Calculated properties

[r²SCAN] TlSbF6 (R-3m): volume = 17 Å³ per atom